Computed values

optB88-vdW run on NbCo2Cu in Fm-3m finished: electronic DOS in a window of about ±0.2 eV centered on the Fermi energy = 0.412 states/eV per atom, Fermi velocity averaged over the Fermi surface = 3.370 10⁵ m/s